Task: estimate the hybrid DFT (HSE06) result for a neutral interstitial boron atom (B_i) in CuInPd2 (space group P4/mmm) (32-atom supercell).
Answer: density of states within about 0.4 eV of the Fermi energy 0.236 states/eV per atom

Task: estimate the DFT (PBEsol) result for In substituting for Mo (site 3 of 3) in Mo7CrN8 (space group P3m1) (1 in 14).
Answer: density of states within about 0.4 eV of the Fermi energy 0.467 states/eV per atom, spin polarisation of the electronic states near the Fermi level -4.34 %, net μ_spin per cell 0.879 μB and maximum atom-resolved spin moment 0.669 μB

Q: What does r2SCAN-L give for Ag5AuY6 (space group P2/m)?
A: The density of states within about 0.4 eV of the Fermi energy is 0.757 states/eV per atom.

Task: estimate the rVV10 result for a neutral sulfur monovacancy (V_S) (site 2 of 3) in NbS3Se5W3 (space group Pm) (24-atom supercell).
Answer: density of states within about 0.4 eV of the Fermi energy 0.367 states/eV per atom

Q: What does DFT (PBEsol) give for tungsten on the vanadium site (W_V) in GaNi2V (space group I4/mmm) (1 in every 8 substituted)?
A: The density of states within about 0.4 eV of the Fermi energy is 1.030 states/eV per atom.

Q: What does r2SCAN+D3(BJ) give for cadmium on the copper site (Cd_Cu) in copper(III) fluoride (CuF3) (space group Im-3) (1 in every 8 substituted)?
A: The density of states within about 0.4 eV of the Fermi energy is 0.328 states/eV per atom.

Task: estimate the hybrid DFT (HSE06) result for indium on the vanadium site (In_V) in Ba2S4V (space group I4/mmm) (1 in every 5 substituted).
Answer: density of states within about 0.4 eV of the Fermi energy 0.284 states/eV per atom, spin polarisation of the electronic states near the Fermi level 36.23 %, net μ_spin per cell 3.018 μB and maximum atom-resolved spin moment 1.061 μB

Q: What does r2SCAN+SOC give for a neutral indium monovacancy (V_In) (12-fold site) in In3MoZr4 (space group P4/mmm) (32-atom supercell)?
A: The density of states within about 0.4 eV of the Fermi energy is 0.601 states/eV per atom.

Q: What does HISS give for AgBa4Ge (space group C2/c)?
A: The density of states within about 0.4 eV of the Fermi energy is 0.725 states/eV per atom.

Task: estimate the DFT (PBEsol) result for a neutral scandium monovacancy (V_Sc) in InScZn (space group P63mc) (36-atom supercell).
Answer: density of states within about 0.4 eV of the Fermi energy 0.495 states/eV per atom

Q: What does DFT (r2SCAN) give for sulfur on the phosphorus site (S_P) in PPt5Ti (space group P4/mmm) (1 in every 4 substituted)?
A: The density of states within about 0.4 eV of the Fermi energy is 0.605 states/eV per atom.

As measured, Co2MnSn (Fm-3m) has an ordered moment of 3.6 μB (L2_1, for Mn).
Q: What does WC give for Heusler Co2MnSn?
A: The density of states within about 0.4 eV of the Fermi energy is 0.428 states/eV per atom, the spin polarisation of the electronic states near the Fermi level is 53.20 % and the maximum atom-resolved spin moment is 3.090 μB.